Calculated properties

| crystal | symmetry | theory | result |
|---|---|---|---|
| Mg5Ag6In | Immm | r2SCAN meta-GGA | D(E) averaged from about 0.4 eV below to about 0.4 eV above E<sub>F</sub> 0.252 states/eV per atom; Hill shear modulus 27.33 GPa; Young's modulus (Voigt–Reuss–Hill average) 72.96 GPa; Poisson's ratio (Voigt–Reuss–Hill average) 0.335; polycrystalline P-wave velocity 4.050 km/s; polycrystalline transverse sound velocity 2.019 km/s |
| Cr1 Mn1 Re1 Ta4 W1 | Pmm2, No. 25 | DFT (PBEsol) | D(E) averaged from about 0.4 eV below to about 0.4 eV above E<sub>F</sub> 0.589 states/eV per atom |
| Hg1 Pb1 Se4 Sn2 | P2/m, No. 10 | SCAN | D(E) averaged from about 0.4 eV below to about 0.4 eV above E<sub>F</sub> 0.285 states/eV per atom |
| Al7 Ni1 Pt4 Rh2 | C2/m, No. 12 | r2SCAN+rVV10 | D(E) averaged from about 0.4 eV below to about 0.4 eV above E<sub>F</sub> 0.395 states/eV per atom |